At the PBEsol + Landauer transport level, ruthenium impurity at the Σ5 (210)[001] symmetric tilt boundary in fcc copper (substitutional at Cu site, 7.0 solute atoms/nm²) (remark: the same calculation in r2SCAN missed its lab check on pure metals' clean boundaries; what a magnetic solute adds depends strongly on the functional; the functionals differ on the solute's moment; may not be converged) shows a specific resistance, ↑ spin channel only of 1.17 fΩ m² and a RA_↓ of 1.58 fΩ m².
At the PBEsol + Landauer transport level, Mn solute at the (11-23)[1-100] STGB in hcp Ru (substitutional at Ru site, 1.21 solute atoms/nm²) (remark: the same calculation in r2SCAN missed its lab check on pure metals' clean boundaries; what a magnetic solute adds depends strongly on the functional; may not be converged) shows a specific resistance, ↑ spin channel only of 1.30 fΩ m² and a RA_↓ of 1.30 fΩ m².
At the LDA + Landauer transport level, the Σ7 (312) twin boundary in B20 CoSi (remark: the same calculation in r2SCAN missed its lab check on pure metals' clean boundaries; sensitive to the cell, as the crystal has few channels; its magnetic state is unsure) shows a specific resistance, ↑ spin channel only of 61.4 fΩ m² and a RA_↓ of 61.4 fΩ m².
According to LDA + Landauer transport, the (21-32) twin boundary in hcp Ti (remark: the same calculation in r2SCAN missed its lab check; its magnetic state is unsure) has a specific resistance, ↑ spin channel only of 4.79 fΩ m² and a RA_↓ of 4.79 fΩ m².
According to r2SCAN + Landauer transport, Co at the Σ11 (113)[1-10] symmetric tilt grain boundary in fcc Rh (substituting for Rh, 8.35 solute atoms per nm²) (remark: this method missed its lab check on pure metals' clean boundaries; what a magnetic solute adds depends strongly on the functional; may not be converged) has a specific resistance, ↑ spin channel only of 0.873 fΩ m² and a RA_↓ of 0.814 fΩ m².
At the r2SCAN + Landauer transport level, θ-CuAl2 (112)[1-10] STGB containing Mn substituted for Al (solute coverage 1.21 atoms/nm²) (remark: this method missed its lab check on pure metals' clean boundaries; may include another fault beside the boundary; a lower structure may exist; what a magnetic solute adds depends strongly on the functional; may not be converged) shows a specific resistance, ↑ spin channel only of 1.24 fΩ m² and a RA_↓ of 1.44 fΩ m².
According to r2SCAN + Landauer transport, the Ti(hcp)/Mo(bcc) interface in the (0001)/(110) orientation (stacking listed from the bottom, 14:15 coincidence supercell, up to 0.7% strain, close-packed rows aligned) (remark: this method missed its lab check; an idealized interface; may not be converged) has a specific resistance, ↑ spin channel only of 4.35 fΩ m² and a RA_↓ of 5.10 fΩ m².
At the LDA + Landauer transport level, the CsCl-type RuAl(110)/14.3 O atoms per nm²/CsCl-type RuAl(110) junction (stack given from the bottom upwards, close-packed rows aligned) (remark: the same calculation in r2SCAN missed its lab check on sharp joins of pure metals; an idealized interface; its magnetic state is unsure; a lower structure may exist) shows a specific resistance, ↑ spin channel only of 12.1 fΩ m² and a RA_↓ of 12.1 fΩ m².